Formula & Space group & Case & Theory & Result \\
\hline
CuPtCo$_2$ & P4/nmm & - & DFT-r2SCAN & cell volume per atom 12.2 Å^3/atom \\
Y$_3$CsTe$_4$(0001) & R$\bar{3}$m & different surface termination & DFT-PBE & γ$_{surf}$ 0.43 J m-2 \\
crystal of GaP grown at anion share 0.5 and a temperature of 900 °C, with beryllium doping of 10^17 per cm³ & - & - & r²SCAN & log₁₀ of the free-hole density n$_h$ in cm⁻³ 16.98; acceptor transition level relative to the VBM 0.0392 eV; dopant supersaturation -1.34 eV \\
Pd$_8$P(111) & Pnma & - & DFT-r2SCAN & γ$_{surf}$ 1.48 J m-2 \\
Al$_2$Cs$_2$Sb$_2$O$_7$ & P$\bar{3}$m1 & - & DFT-HSE06 & calculated lowest direct bandgap 4.82 eV \\
CdBiO$_2$Cl & C2/m & - & r²SCAN+rVV10 & calculated bandgap 2.43 eV \\
Al$_2$Ti$_3$N$_2$(10$\bar{1}$7) & R$\bar{3}$m & - & r²SCAN+rVV10 & γ$_{surf}$ 1.55 J m-2 \\
LaBi2 & I4/mmm & - & r²SCAN+rVV10 & calculated bandgap 0.00 eV \\
CuCs$_2$HS$_2$ & P2$_1$/m & - & DFT-r2SCAN & ΔH$_f$ -0.90 eV per atom \\
Al$_2$Be$_3$Pd & R$\bar{3}$m & - & DFT-r2SCAN & cell volume per atom 11.5 Å^3/atom \\
InRhV2O8 & Pmma & - & DFT-HSE06 & calculated bandgap 2.50 eV \\
Be$_2$KF$_5$ & P321 & - & DFT-r2SCAN & net magnetic moment μ 0.00 Bohr magnetons per atom \\
Ir$_8$U$_4$Si$_8$H & Fmm2 & spin polarisation off & DFT-r2SCAN & ΔH$_f$ -0.77 eV per atom \\
−2.5%-strained Pt/Ni$_1$/Co$_3$/Zn$_1$ multilayer & - & - & spin-polarised PBEsol & work function (WF) 4.51 eV \\
B19 PtTi(011) & - & - & r²SCAN+rVV10 & electron work function 4.45 eV \\
SrCuSF & P4/nmm & - & DFT-r2SCAN & net magnetic moment μ 0.00 Bohr magnetons per atom \\